formula	space group	theory	remark	formation energy per atom [eV/atom]
GaNi4Ta	C2/m, #12	LDA	doubtful: it includes the strain energy of another functional's geometry	-0.34
Ga2ZnLa2	C2/m, #12	SevenNet-0 (machine-learned potential)	-	-0.58
SrGaBi	Pnma	PBEsol	-	-0.56
CaNi2In2	C2/m	rev-vdW-DF2	doubtful: it includes the strain energy of another functional's geometry	-0.28
La3Ba	P4/mmm, #123	HSE06	doubtful: it includes the strain energy of another functional's geometry	0.10
WPdP2	P63/mmc, #194	HSE06	doubtful: it includes the strain energy of another functional's geometry	-0.47
CuLa3	P4/mmm, #123	PBEsol	-	-0.04
Au5Y	F-43m, #216	LDA	doubtful: it includes the strain energy of another functional's geometry	-0.44
VB2F8	C2/m	rMS-RPBEl	doubtful: it includes the strain energy of another functional's geometry	-2.56
Rh2Fe2SrBaP4	C222, #21	r2SCAN	-	-0.90
Hf2Zr4Pt3AuNi2Al6	Cm	r2SCAN	-	-0.91
ZnPb2O2Cl2	C2/m, #12	LDA	doubtful: it includes the strain energy of another functional's geometry	-1.45
Mg2TeO5	C2/c, #15	r2SCAN	-	-2.12
IrBa3C3N3	P63/m, #176	HSE06	doubtful: it includes the strain energy of another functional's geometry	-0.70
CsNa5Bi2	P3m1	HSE06	-	-0.43
BiAgCsCl6	C2, #5	SevenNet-0 (machine-learned potential)	-	-1.15
SrAs2S4	P1	PBEsol	-	-0.70
Ga5NiSc6	Cmmm, #65	LDA	doubtful: it includes the strain energy of another functional's geometry	-0.63
Sr2CdO3	Immm	MACE-MPA-0 (machine-learned potential)	-	-2.29
BiPdMg2	P4/mmm, #123	PBEsol	-	-0.41
Mo2SSe2Te	C2/m, #12	r2SCAN	doubtful: it includes the strain energy of another functional's geometry	-0.66
Ti5Ni7	P-3m1	r2SCAN+rVV10	doubtful: it includes the strain energy of another functional's geometry	-0.34
Al2Nb3ZrC2	P3m1, #156	r2SCAN	-	-0.66
VSeSH	Pm, #6	r2SCAN+D3(BJ)	-	-0.69
YClBr2	C2/m, #12	LDA	doubtful: it includes the strain energy of another functional's geometry	-2.31
Ni2PtRu3	Pmma, #51	SOGGA	doubtful: it includes the strain energy of another functional's geometry	0.16
TiTeSe2	Pm, #6	SevenNet-l3i5 (machine-learned potential)	doubtful: it includes the strain energy of another functional's geometry	-0.71
CaAs2	P21/m, #11	SevenNet-0 (machine-learned potential)	doubtful: it relaxed to a cell whose proportions differ from the given one's by over 8%	-0.75
HfY2N3	I4/mmm, #139	HSE06	doubtful: it includes the strain energy of another functional's geometry	-1.80
AlAg4	I4/m, #87	r2SCAN-L	doubtful: it includes the strain energy of another functional's geometry	-0.01
Pt3Ni5Zr	Imm2, #44	N12	doubtful: it includes the strain energy of another functional's geometry	-0.35
Fe3HoBC	P63/mmc, #194	r2SCAN	-	-0.04